Calculations on ZnSe (No. 160) (biaxial ε_∥ = +1%, (0001) plane) with HSE06 yield a computed smallest direct gap of 2.281 eV. Experimentally, unstrained ZnSe (cubic, F-43m) has a band gap of 2.6 eV.